DFT results

AlN, silicon–zirconium complex (Si_Al–Zr_Al), charge +1, spin 1/2, about C1 symmetry, nucleus: N with 3 Al at 1.86 to 1.88 Å and 1 Zr at 2.20 Å, 2.2 Å from the atom with the most spin
functional: HSE06
isotropic ¹⁴N hfcc: -2.40 MHz
¹⁴N anisotropic hyperfine constant b (A∥ = a + 2b): 1.56 MHz
quadrupolar coupling constant C_Q for nitrogen-14: 0.46 MHz
asymmetry parameter of the electric-field-gradient (EFG) tensor: 0.56
spin density integrated over the atom's Voronoi cell: 0.049 electrons
local s-channel spin population (PAW-sphere projection): -0.001 electrons